1. α-quartz SiO₂ (101̄0) slab, vicinal silanol coverage 7.6 nm⁻², etch step (*O)3Si(OH) + HF(g) → (*O)2SiF(OH) + *OH (HF breaking the Si-O back bond, with a neighbouring group of the surface as the proton's relay), periodic slab with a lateral area of 1.31 nm²: r²SCAN+rVV10 (remark: not checked against measurements) adsorption energy before reaction (negative if bound) -0.68 eV, reaction energy (from the separated reactants to the product) -0.21 eV, reaction energy (from the separated reactants to the product, at the best site found) -0.46 eV
2. m-HfO₂, tantalum-indium pair (TaHf–InHf), charge -1, spin 1/2, about C1 symmetry, nucleus: Ta with 7 O at 2.01 to 2.23 Å, part of the defect and with the most spin: PBEsol on HSE06 geometries (remark: transition-metal guests' couplings missed their lab check; the orbital term is left out, and may be large; the isotropic part lacks core polarization) axial ¹⁸¹Ta hyperfine coupling b (A∥ = a + 2b) 67.7 MHz
3. hydroxylated wz-ZnO(0001) with 5.6 bridging OH per nm², reaction O-InEt2* + H2O → O-InEt(OH)* + C2H6 (co-reactant's ligand exchange; following O-H* + InEt3 → O-InEt2* + C2H6; the grafted In is bonded to one O and one OH of the surface), 1.08 nm² slab cell: r²SCAN+rVV10 (remark: this method missed its lab check on barriers; a higher saddle may lie on the way; the barrier may be largely the molecule's release from another site; the polar slab has an unscreened field; the saddle covers only a later part of the step) activation barrier (from the adsorbed state) 1.52 eV, transition-state energy (relative to the separated reactants) 0.09 eV
4. the reaction (CH3)3CNH2* → CH3C(CH2)(CH3)NH2* + H* on Mo(110) precovered with 1.1 PhMe per nm², 1.75 nm² cell: r²SCAN+rVV10//rev-vdW-DF2 (remark: the same calculation in rev-vdW-DF2 missed its lab check on clean surfaces' barriers; the clean surface's cell may differ in width) energy of the transition state less that on the clean surface, both relative to the gas 0.22 eV
5. HfZrO₄ (space group No. 7), lanthanum-fluorine pair (LaZr–FO), polar orthorhombic phase, Hf and Zr in alternate (001) planes, charge -1, spin 1/2, on the O site with 1 Hf and 2 Zr at a mean 2.11 Å, about C1 symmetry, nucleus: Hf with 7 O at 2.04 to 2.25 Å, 3.48 Å from the atom with the most spin: DD-PBE0 on HSE06 geometries (remark: hardly checked against measurements for such a metal; this charge is never the stable one; the isotropic part lacks core polarization) isotropic ¹⁷⁷Hf hyperfine coupling a 10.9 MHz, axial ¹⁷⁷Hf hyperfine coupling b (A∥ = a + 2b) -0.36 MHz
6. diamond cubic Si, carbon-bismuth pair (CSi–BiSi), total magnetic moment 0 μB for q = +1 and 1 μB for q = 0: HISS (remark: such barriers missed their lab check, and real ones can be far lower) classical capture barrier from the configuration-coordinate curves (hole capture at charge 0) 0.12 eV
7. clean (11̄02) facet of α-phase Al₂O₃, ordered monolayer of the phosphonic acid C8H19O3P (R-PO(OH)2 → RPO3H* + H*, R = octyl, H* on a surface anion), coverage 4.11 molecules nm⁻², 1 per surface cell: optB88-vdW on rev-vdW-DF2 geometries (remark: not checked against measurements) reaction energy per molecule (from the uncoated surface and the gas, negative if favourable) -4.99 eV
8. substitutional Mo on the Ti site 4.5 Å below the Si-terminated C49-TiSi₂(021) surface, cell axes ordered a < c < b: rev-vdW-DF2 (remark: this method missed its lab check on pure metals; the real surface would probably be partly covered by its own adatoms) substitution energy (Mo taken from solid Mo, Ti returned to solid Ti) 1.04 eV